DFT-PBEsol gives a single Mo adatom on one layer of pseudomorphic Zn on Cu(100) (remark: not checked against measurements; the adatom is metastable, as it's lower once it enters or rearranges the surface; the adatom is partly embedded, or the surface buckles under it; probably depends on the cell's size; the added element's arrangement is assumed) a barrier for replacement of a surface-layer atom by the adatom (exchange process) of 0.532 eV.

RPBE gives a single Cu adatom on W(110) with Bi in a quarter of its top layer (remark: not checked against measurements; the adatom is metastable, as it's lower once it enters or rearranges the surface; probably depends on the cell's size; the added element's arrangement is assumed) a barrier for replacement of a surface-layer atom by the adatom (exchange process) of 0.795 eV.

DFT-PBEsol predicts that Ir adatom (single) on Ir(111), top layer Ir_3Si in composition (remark: not checked against measurements; probably depends on the cell's size; the added element's arrangement is assumed) has a barrier for replacement of a surface-layer atom by the adatom (exchange process) of 0.383 eV.